Computed values

monoclinic Pt₃S₂Se₄ (space group C2/m), Sb substituting for S (Sb_S), 1 out of 6 / PET-OMat-S (machine-learned potential) (remark: doubtful: it includes the strain energy of another functional's geometry) / substitution energy 0.08 eV
Co2Pd, (110) film, about 7 Å thick ({100} on the underlying cubic axes) / rVV10 / work function 5.09 eV
tetragonal hafnium titanate (100) surface (space group I-4m2), 7.7 Å thick / rSCAN / ionization potential 7.17 eV
thortveitite-type indium germanate (110) surface (space group C2/m), 5.3 Å thick / HSE06@PBE / theoretical smallest direct gap 3.328 eV [experimental value: bulk In2Ge2O7 (C2/m): band gap = 4.43 eV]
TaV2W3 (space group Cmmm), (010) surface, 4.4 Å film / PET-OMat-S (machine-learned potential) / surface energy 2.74 J/m²
L1₁-ordered PtCu (11-20) surface, 8.2 Å thick / PBE / mean distance to the nearest neighbour 2.611 Å / distance between the film's outermost nuclei 6.686 Å / shortest distance between two atoms 2.587 Å
rock-salt LiCl (space group Fm-3m), (110) surface, 10.7 Å film / PBEsol / theoretical smallest direct gap 5.190 eV [experimental value: bulk LiCl (NaCl structure, Fm-3m): band gap = 9.5 eV (approximate value)]
tetragonal HgIn₂ (100) surface (space group I4/mmm), 5.1 Å thick / PET-MAD-S 1.6 (machine-learned potential) / surface energy 0.46 J/m²
trigonal W₂MoN₃ (space group P3m1), Zr substituting for W (Zr_W) (site 1 of 4), 25% Zr-doped / PBEsol / density of states within about 0.4 eV of the Fermi level 0.665 states/eV per atom
BiSb3STe5 (space group Cm), sheet, 2 layers / PBE+D3(BJ) / theoretical smallest direct gap 0.444 eV
Hf₃SeS₄Te, isolated sheet / PBE0@PBE / theoretical band gap 2.28 eV
tetragonal Li₂Mg (space group I4/mmm) / PET-OMAD-S (machine-learned potential) / volume 19.8 Å³ per atom